formula	symmetry	system	theory	remark	substitution energy E_sub [eV]
ilmenite-type MgGeO₃	R3̄	Te_Mg, site fraction 1/8	rev-vdW-DF2	doubtful: it includes the strain energy of another functional's geometry	8.93
Na1 O4 Pt3	Pm3̄n	Pd_Pt, site fraction 1/12	HSE06	doubtful: it includes the strain energy of another functional's geometry	0.09
NbRu2RhAl2	P4mm	Ag substituting for Ru (14-fold site), 1 in 8	r2SCAN+rVV10	-	1.80
Hg3Zn2Te5	F222	As substituting for Te (site 2 of 3), 1 in 15	r2SCAN	-	1.02